Computed values

[r2SCAN] ferroelectric orthorhombic zirconia, Ag_i: shortest Ag–O separation, defect charge +3 = 1.95 Å, shortest Ag–O separation, defect charge -1 = 2.27 Å